Calculated properties

CdSn5O6, nanosheet, -1.6% equibiaxial in-plane strain / GGA-PBEsol (remark: doubtful) / ionization potential: 4.83 eV
Ge2Bi2Se5, nanosheet, +1% equibiaxial in-plane strain / mTASK / ionization potential: 5.52 eV
ordered W0.5Mo0.5S1.5Se0.5, nanosheet / HISS (remark: doubtful) / ionization potential: 6.48 eV
ScGeBiTe4, nanosheet / HSE06 (remark: doubtful) / ionization potential: 6.18 eV
SnCdSe2, nanosheet / GGA-PBEsol (remark: doubtful) / ionization potential: 5.01 eV
SnS2, nanosheet / HSE06 / ionization potential: 7.41 eV
ordered W0.75Mo0.25S1.75Se0.25, nanosheet / GGA-PBEsol (remark: doubtful) / ionization potential: 5.58 eV
GaB3N2P2, nanosheet / GGA-PBEsol / ionization potential: 5.15 eV